Computed values

pristine Co(0001), surface Co atom (bonded to 9 Co, and to N of the adsorbate; 0.2 Å above the adsorbate-free surface's top heavy atom) beside reacted SiMe3(NHSiMe3) (split into C5H16NSi2 (on Co) and CH3 (on Co)), coverage 0.68 × 10¹⁴ cm⁻² by PBEsol ΔSCF on r2SCAN+rVV10 geometries (remark: its lab check passed, but had no case like this; its calibration, in a metal, may not carry over; other products may be lower; about the mean of a spin-split line) => core-level Co 2p3/2 binding energy (from the Fermi level, calibrated to one measured line) 778.22 eV